PBEsol on HSE06 geometries predicts that C on Al's site next to F on O's site in alpha-Al2O3 (R-3c) (charge +1, spin 1/2, about C1 symmetry, nucleus: Al with 6 O at 1.76 to 2.17 Å, 3.14 Å from the atom with the most spin) has an e²qQ/h of ²⁷Al of 7.20 MHz and a local spin population from Voronoi analysis of 0.008 electrons. ωB97M-V/SMD//B3LYP-D4 predicts that the aqueous cleavage of the Si-Si bond of SiF3-SiH2BH3⁻ (a cluster model of boron-doped silicon) by F⁻ (3 additional explicit H₂O, etchant at 1 mol L⁻¹, associative reaction path) (remark: this method missed its lab check; no saddle was found, so a constrained structure stands in for it; in ωB97M-V/SMD it lies below a neighboring minimum, so is no barrier from that side; continuum solvation is poor at so high a charge) has a Gibbs free energy of the first transition state (Si-F bond formation) relative to the separated reactants at 25 °C of 39.3 kJ mol⁻¹. HSE06 gives W on Si's site in diamond cubic Si (Fd-3m) (charge -1, spin 1/2, about D2d symmetry, nucleus: Si with 4 Si at 2.35 to 2.36 Å, 5.95 Å from the atom with the most spin, mean of 4 alike) (remark: the isotropic part lacks core polarization) a weakest principal silicon-29 hyperfine coupling of -1.71 MHz, a middle principal silicon-29 HFC value by magnitude of -1.82 MHz and a silicon-29 hyperfine interaction along the principal axis of strongest coupling of -2.99 MHz. PBEsol predicts that the band of the umbrella of CH3 bonded to Si (3 modes per cell) at the reacting site after the step SiMe3(NMe2) → SiMe3* + NMe2* on bare copper (111) substrate (simulation cell of 0.9 nm²) (remark: such values missed their lab check in r2SCAN+rVV10; the product may have lower forms) has an intensity-weighted mean harmonic frequency of 1188 1/cm. r2SCAN ΔSCF on r2SCAN+rVV10 geometries predicts that an Al atom (bonded to 3 Cl, and to O of the surface) of intact adsorbed AlCl3 on α-quartz SiO2(10-10) with 7.6 vicinal silanols per nm² (coverage 0.76 per nm²) (remark: its lab check passed, but had no case like this; its calibration, in a metal, may not carry over) has an Al 2p3/2 binding energy (referenced to the vacuum level of the adsorbate-free surface, calibrated to one measured line) of 81.01 eV. G0W0@ωB97X-D3(BJ)//ωB97X-D3(BJ) gives gaseous InHEt (name: ethylhydridoindium) (remark: not checked against measurements) a binding energy of occupied level 1 counted down from the HOMO, degenerate levels counted once of 7.2 eV, a binding energy of occupied level 2 counted down from the HOMO, degenerate levels counted once of 9.1 eV, a binding energy of occupied level 3 counted down from the HOMO, degenerate levels counted once of 9.7 eV, a binding energy of occupied level 4 counted down from the HOMO, degenerate levels counted once of 12.4 eV, a binding energy of occupied level 5 counted down from the HOMO, degenerate levels counted once of 12.6 eV and a binding energy of occupied level 6 counted down from the HOMO, degenerate levels counted once of 13.1 eV. HSE06-D3(BJ)//r2SCAN+rVV10 gives the reaction AsH* → As* + H* (decomposition of an adsorbed fragment; the group's H moves to a surface Ge atom that is bonded to its site) bridging neighbouring atoms of two dimers in one row (Ge and Ge) on Si(001)-2×1 surface terminated by a top layer of Ge, otherwise free of adsorbates (simulation cell of area 2.36 nm²) (remark: its k-points omit Γ, so the gap may be too wide) a calculated initial band gap E<sub>g</sub> of the thin slab with its surface states of 1.09 eV, an energy of the slab's highest occupied state with respect to vacuum prior to reaction of -5.33 eV, an E<sub>LUMO</sub> of the slab vs. vacuum (before the step) of -4.25 eV and a calculated gap between the highest occupied and lowest unoccupied levels of the thin slab at the transition state (surface states included) of 0.78 eV. r2SCAN on HSE06 geometries gives the Pt<sub>Zr</sub> defect in monoclinic zirconia (P2<sub>1</sub>/c) (charge +2, spin 1, about C1 symmetry, nucleus: Zr with 7 O at 2.06 to 2.26 Å, 4.33 Å from the atom with the most spin) (remark: a lower, rearranged state exists) a local spin population from Voronoi analysis of 0.001 electrons. r2SCAN+rVV10 predicts that EtOH adsorbed on β-Si3N4(0001) with 6.0 Cl and 6.0 NH per nm² (coverage 0.67 per nm², intact) (remark: not checked against measurements; at best metastable, as a reacted form is lower in r2SCAN+rVV10) has a binding energy to the surface (negative if bound) of -0.28 eV. r²SCAN predicts that vacancy-mediated migration of osmium in silver (Ag) (Fm-3m) (substituting for Ag, as a complex with a vacant Ag site) has a Q<sub>Bader</sub>(Os), lowest-energy state of -0.21 e, a m_Os, lowest-energy state of 0.42 μ_B, a relaxation volume in the lowest-energy state of -10.0 Å3 and a shortest Os–Ag interatomic distance in the most stable configuration of 2.86 Å. DD-r2SCAN gives Bi on Ge's site next to C on Ge's site in diamond-cubic Ge (Fd-3m) (in its lowest form at each charge) an Ω<sub>rel</sub> at q = 0 of -6.1 Å3, a biaxial strain coefficient of the formation energy, (001) plane, tensile strain positive, charge state q = 0 of 36 meV/%, a minimum ∂E<sub>form</sub>/∂ε over orientations, uniaxial tension along [110] with lateral relaxation, charge state 0 of -19 meV/% and a strain derivative of the defect formation energy for uniaxial stress along [110] (tensile strain positive), charge state 0, maximum over defect orientations of 55 meV/%. ωB97M-V//ωB97X-D3(BJ) predicts that the protolytic elimination of CH<sub>4</sub> from W(CH<sub>3</sub>)<sub>5</sub>(NH<sub>2</sub>) + NH<sub>3</sub> to form W(CH<sub>3</sub>)<sub>4</sub>(NH<sub>2</sub>)<sub>2</sub> in the gas phase (remark: this method missed its lab check on transition metals' reaction enthalpies) has a Δ<sub>r</sub>H(298 K) of -98.3 kJ mol⁻¹, a Gibbs free energy change for the reaction at 100 °C and 1 bar of -89.4 kJ mol⁻¹, a Gibbs free energy change for the reaction at 200 °C and 1 bar of -86.8 kJ mol⁻¹, a Gibbs free energy change for the reaction at 300 °C and 1 bar of -84.0 kJ mol⁻¹ and a Gibbs free energy change for the reaction at 400 °C and 1 bar of -81.3 kJ mol⁻¹. optB88-vdW//rev-vdW-DF2 predicts that the reaction CoCp(CO)2* → CoCp(CO)* + CO* on Si-terminated CoSi2(111) precovered with 6.1 I per nm² (A = 1.49 nm²) (remark: the same calculation in rev-vdW-DF2 missed its lab check on clean surfaces' barriers; the layer rearranges into a higher form than its reference, and a lower one may exist; the search may have missed a lower arrangement of the layer) has a reaction barrier measured from the adsorbed reactant of 1.75 eV and an apparent activation energy relative to the gas-phase reactant of 1.08 eV. harmonic transition-state theory on optB88-vdW//rev-vdW-DF2 gives the reaction Si2H6* → 2 SiH3* on Si-terminated C54-TiSi2(111) precovered with 5.9 I per nm² (A = 1.36 nm²) (remark: the same calculation in rev-vdW-DF2 missed its lab check on clean surfaces' barriers; the surface itself rearranges; the layer has a lower arrangement that the search missed; the saddle has no imaginary mode on a rigid slab; the layer rearranges into a higher form than its reference, and a lower one may exist) a log10 of the backward rate constant in site⁻¹ s⁻¹ at 300 °C and unit coverages of -1.5. PBEsol at r2SCAN's lattice predicts that B on Al's site next to Zr on Al's site in wurtzite AlN (P63mc) (charge -1, Cs symmetry) has a minimum B-N bond distance at the defect site of 1.456 Å. r²SCAN gives a nearest-neighbor O<sub>C</sub>–P<sub>Si</sub> pair in 4H-silicon carbide (P6<sub>3</sub>mc) (4H polytype, charge +2, Cs symmetry, local vibrational mode: the only one, mostly of atoms other than the defect's P and O, in a phonon gap) (remark: its lab check passed, but had no case like this) a harmonic frequency of 720 1/cm. transition-state theory on r2SCAN+rVV10 gives Na on 1L 1T-PtSe<sub>2</sub> (one adsorbed atom) (remark: this method missed its lab check on barriers; may depend on the cell and k-mesh) a Γ<sub>hop</sub> per path in the easiest direction at 25 °C of 3.2e+10 s⁻¹ and a Γ<sub>hop</sub> per path in the easiest direction at 100 °C of 7.7e+10 s⁻¹. HSE06 predicts that the Tc<sub>Ti</sub> defect in rutile titanium dioxide (charge 0, spin 3/2, about D2h symmetry, nucleus: O with 2 Ti at 1.94 to 1.96 Å and 1 Tc at 1.99 Å, 1.99 Å from the atom with the most spin, mean of 4 alike) has an isotropic hyperfine interaction with the oxygen-17 nucleus of -0.13 MHz, an anisotropic ¹⁷O hyperfine coupling constant b (A∥ = a + 2b) of 2.53 MHz, a local spin population from Voronoi analysis of 0.086 electrons and a p-projected spin magnetization within the atom's PAW sphere of 0.043 electrons. r2SCAN+rVV10 gives one CO2 molecule on free-standing monolayer h-BN with a triangular 16-atom hole (ten B and six N) whose 12 rim atoms are replaced by O (the relaxed defect's two sides differ, and one is called the upper, in its physisorption well on the way in from above) a d(C–O)_max in the molecule of 1.168 Å, a max. atomic displacement (sheet) of 0.04 Å and a total magnetic moment μ<sub>tot</sub> (spin contribution) of 0.00 μ_B. optB86b-vdW on r2SCAN geometries gives Re<sub>i</sub> migration in zirconium disilicide (ZrSi<sub>2</sub>) (Cmcm) (with b the longest axis and c the shortest) (remark: not checked against measurements) an activation energy for migration within the (010) plane of 3.59 eV, an upper bound on the migration barrier for three-dimensional diffusion of 6.09 eV and a highest saddle-point energy along the Re diffusion path relative to bulk Re of 4.39 eV. PBEsol on r2SCAN geometries gives Ta<sub>i</sub> migration in tungsten mononitride (WN) (Pm-3m) (remark: not checked against measurements) a migration barrier E<sub>m</sub> (∥ [001]) of 7.91 eV, an upper bound on the migration barrier for three-dimensional diffusion of 7.91 eV and a highest saddle-point energy along the Ta diffusion path relative to bulk Ta of 6.94 eV. r²SCAN gives the V_Mo–He complex in molybdenum mononitride (MoN) (Pnma) (helium with 6 N and 4 Mo in its coordination shell) a shortest He-N interatomic distance of 2.20 Å, a shortest He-Mo interatomic distance of 2.72 Å and a distance from He to the nearest ideal Mo lattice site (vacant) of 0.13 Å. optB88-vdW//rev-vdW-DF2 gives the reaction Ir(CH2CHCH2)3* → Ir(CH2CHCH2)2(CH2CHCH)* + H* on Ir(111) precovered with 3.1 CH2CHCH2 per nm² (1.61 nm² cell) (remark: the same calculation in rev-vdW-DF2 missed its lab check on clean surfaces' barriers; the barrier may be far too high, as the path may not begin at the reactant's lowest pose; the clean surface was searched harder than the layer; it binds differently on the clean surface) a coverage-induced shift of the transition-state energy from its clean-surface value, both relative to the gas phase of 0.86 eV. r²SCAN predicts that bulk GaP (F-43m) in which 3.12% of the gallium sites are occupied by silicon (impurity density 7.7×10²⁰ cm⁻³) (neutral dopant in a -43m configuration, repeated periodically, cell clamped at the dopant-free r2SCAN lattice) (remark: not checked against measurements) has an average Si nearest-neighbor distance of 2.286 Å, a deviation of the silicon position from the ideal site of 0.00 Å and an average bond length of the replaced host atom before doping of 2.361 Å. HSE06 ΔSCF gives a Hf atom (bonded to 6 O at 2.01 to 2.23 Å; 2.2 Å from the defect's centre; 4.0 Å into the monoclinic HfO2 from the interface) at an O vacancy (charge 0; 2.5 Å into the monoclinic HfO2 from the interface) in a stack of (001)-oriented monoclinic HfO<sub>2</sub> on amorphous SiO<sub>2</sub> (remark: atoms' shifts narrowly missed their lab check; one small model of the interface; the frozen core made Hf's shifts 21% too large in test molecules) a XPS binding-energy shift of Hf 4f from the same atom's defect-free value of -0.62 eV. rev-vdW-DF2 gives MoBr on the Mo/Si-terminated (110) surface of tetragonal MoSi<sub>2</sub> a sum of net atomic Bader charges over the adsorbate of -0.14 e, a ΔΦ<sub>ads</sub> at an area of 1.25 nm² per adsorbate of 0.63 eV and a highest adsorbate normal-mode frequency (harmonic approximation) of 305 1/cm. r2SCAN+rVV10 gives a Cl atom (in AlCl2; bonded to Al) of the adsorbed product of the step O-H* + AlCl3 → O-AlCl2* + HCl on hydroxyl-covered β-Ga<sub>2</sub>O<sub>3</sub>(010) slab with 5.8 terminal and 5.8 bridging OH per nm² of surface (0.73 nm⁻² coverage) (remark: the product may have lower forms) a length of the Cl–Al bond of 2.20 Å and a Δz above the uppermost heavy atom of the adsorbate-free surface of 2.1 Å. RPBE at r2SCAN's lattice predicts that a nearest-neighbor Al<sub>Zn</sub>–Li<sub>Zn</sub> pair in zinc blende ZnSe (F-43m) (charge 0, Cs symmetry, local vibrational mode: the 2nd highest of 6) has a harmonic wavenumber for a supercell of 64 lattice sites with single-k-point sampling of 426 1/cm. r2SCAN+rVV10 gives the reaction Si-O + NH3 → Si-NH2 + H-O of one molecule with one Si-O bond in Y<sub>2</sub>Si<sub>2</sub>O<sub>7</sub> in the amorphous state (one site chosen for a low-lying TS, bond length 1.61 Å, attacked Si neighbors: 4 O, leaving O neighbors: 1 Si + 2 Y, angles to the bond: 88°, 141°) (remark: a learned potential made the glass; other bonds change too; the attacked bond doesn't fully break) a ZPE correction to ΔE<sub>rxn</sub> (relative to the separated gas molecule and glass) of 0.10 eV. r²SCAN predicts that an interstitial germanium impurity in amorphous hydrogenated silicon-rich nitride (SiN:H, 13% H) (charge +1 e, most stable site in each amorphous cell, cell-averaged) (remark: the glass is a bond-switching model; an electronic state is unsure) has a net spin magnetization of 1 μ_B. r²SCAN predicts that an O atom (bonded to 2 In and 1 Ga; 3.84 Å from the defect) at interstitial H (charge -1; as a hydroxyl; nearest metals Zn at 2.5 Å, In at 2.6 Å, In at 2.7 Å, In at 2.7 Å and In at 2.7 Å) in a-InGaZnO<sub>4</sub> obtained at a quenching rate of 3 K ps⁻¹ (remark: not checked against measurements; a learned potential made the glass; metals trap two of the electrons, and in HSE06 such forms are almost never as stable as charge +1; includes a lasting rearrangement of the glass; without the cell's charged background, about 0.2 eV higher per unit of positive charge; with the core hole its sign may differ) has an initial-state oxygen 1s core-electron binding energy minus its mean value in the film without defects of 0.05 eV and an initial-state chemical shift of the O 1s XPS binding energy from the same atom's defect-free value of -0.15 eV. HSE06 predicts that a nearest-neighbor Ta<sub>Hf</sub>–N<sub>i</sub> pair in monoclinic hafnium oxide (ground-state configuration in each charge state) (remark: the pair may not be bound; not checked against measurements) has a relaxation volume ΔV<sub>rel</sub> of the +2 charge state, Fermi energy at the valence band edge of -1.5 Å3, an Ω<sub>rel</sub> for q = +2 with E<sub>F</sub> at the conduction-band minimum of -1.4 Å3, a dE_f/dε_∥ ((001) biaxial strain, tension positive, charge state +2, E<sub>F</sub> = E<sub>VBM</sub>) of 11 meV/% and a dE^f/dε under [100] uniaxial tension, charge state +2, E<sub>F</sub> = E<sub>V</sub> of 71 meV/%.